We ran GGA-PBEsol on arsenic on the nitrogen site (next to 3 Ca and 3 Zr) in calcium zirconium tantalum nitride Ca4Zr3TaN8 (R-3m) (sublattice concentration 1/16) and found that its ΔE_sub is 3.97 eV.

We ran MACE-MPA-0 (machine-learned potential) on phosphorus on the carbon site in scandium zirconium aluminum carbide Sc2ZrAlC (P4/mmm) (sublattice concentration 1/6) and found that its ΔE_sub is 0.36 eV.

When Ca substituting for Sr (12-fold site) in Sr9In3O2 (P-3m1) (1 in 18) is calculated with HSE06 hybrid DFT, the ΔE_sub is -0.21 eV.

When Mg substituting for Al (next to 8 Al and 2 Ga) in AlGa (Amm2) (1 in 15) is calculated with r2SCAN meta-GGA, the ΔE_sub is 0.00 eV.

When barium on the cesium site in cesium molybdenum fluoride Cs2MoF6 (P-3m1) (sublattice concentration 1/6) is calculated with GGA-PBEsol, the ΔE_sub is -1.85 eV.

When iridium on the platinum site (next to 4 Ge, 3 Pd and 3 Pt) in palladium platinum nickel germanide PdPt2NiGe2 (P3m1) (sublattice concentration 1/12) is calculated with GGA-PBEsol, the ΔE_sub is 0.49 eV.

We ran r2SCAN meta-GGA on Eu substituting for Ca (next to 5 Ca, 8 Mg and 1 Sc) in Ca3Mg4Sc (P4/mmm) (1 in 12) (remark: doubtful: it includes the strain energy of another functional's geometry) and found that its ΔE_sub is -0.08 eV.

When P substituting for N (6-fold site) in CaTiN2 (Pmmn) (1 in 16) is calculated with HSE06 hybrid DFT (remark: doubtful: it includes the strain energy of another functional's geometry), the ΔE_sub is 1.08 eV.

When silicon on the arsenic site (next to 6 Ti) in TiNbCAs (P-6m2) (sublattice concentration 1/8) is calculated with r2SCAN-L (remark: doubtful: it includes the strain energy of another functional's geometry), the ΔE_sub is 1.30 eV.

When silicon on the antimony site (site 1 of 2) in trigonal GeSb4Te7 (sublattice concentration 1/16) is calculated with mBEEF (remark: doubtful: it includes the strain energy of another functional's geometry), the ΔE_sub is 1.11 eV.

We ran GGA-PBEsol on cadmium on the gallium site in lanthanum ruthenium gallium boride LaRu2Ga2B (P4/mmm) (sublattice concentration 1/8) and found that its ΔE_sub is 1.26 eV.

When selenium on the arsenic site (site 2 of 4) in In6NPAs4 (Pm) (sublattice concentration 1/8) is calculated with r2SCAN+D3(BJ)+SOC, the ΔE_sub is -0.35 eV.

When Sn substituting for Sb (site 1 of 4) in In3Ga2PSb4 (Imm2) (1 in 12) is calculated with WC (remark: doubtful: it includes the strain energy of another functional's geometry), the ΔE_sub is 0.63 eV.

We ran r2SCAN meta-GGA on molybdenum on the niobium site in A15 Nb3Al (sublattice concentration 1/24) and found that its ΔE_sub is -0.01 eV.

When silicon on the gallium site (site 3 of 4) in indium gallium phosphide InGa2P3 (P3m1) (sublattice concentration 1/12) is calculated with GGA-PBEsol, the ΔE_sub is 1.25 eV.

We ran HSE06 hybrid DFT on phosphorus on the arsenic site (site 2 of 2) in La6GeAs3S2 (P-1) (sublattice concentration 1/9) (remark: doubtful: it includes the strain energy of another functional's geometry) and found that its ΔE_sub is 0.00 eV.

When iridium on the cobalt site (8-fold site) in FeCo4Ga3 intermetallic (R-3m) (sublattice concentration 1/16) is calculated with r2SCAN meta-GGA, the ΔE_sub is -0.32 eV.

We ran HSE06 hybrid DFT on zinc on the gold site (next to 5 Au, 4 Sc and 1 V) in ScVAu4 intermetallic (P4/mmm) (sublattice concentration 1/16) (remark: doubtful: the cells may be in different spin or electronic states, so their differences needn't come from the stated change) and found that its ΔE_sub is 0.50 eV.

When fluorine on the boron site (site 3 of 3) in omega-WB2 (sublattice concentration 1/32) is calculated with HSE06 hybrid DFT, the ΔE_sub is 2.04 eV.

We ran HSE06 hybrid DFT on Pb substituting for Al in Sr2AlNbO6 (Fm-3m) (1 in 4) (remark: doubtful: it includes the strain energy of another functional's geometry) and found that its ΔE_sub is 9.38 eV.

We ran r2SCAN+D3(BJ)-ATM on Si substituting for Ge in Sr2Zn2GeSn (P-6m2) (1 in 4) and found that its ΔE_sub is 0.40 eV.

We ran r2SCAN meta-GGA on zinc on the gallium site in LaPd4Ga intermetallic (Cmmm) (sublattice concentration 1/6) and found that its ΔE_sub is 0.48 eV.

When aluminum on the silicon site in Cu2SiO3 (Cmc21) (sublattice concentration 1/6) is calculated with r2SCAN meta-GGA, the ΔE_sub is 0.12 eV.

When Cu substituting for Ga in Sc3NiGa2Al3 (P31m) (1 in 6) is calculated with HSE06 hybrid DFT (remark: doubtful: it includes the strain energy of another functional's geometry), the ΔE_sub is 0.86 eV.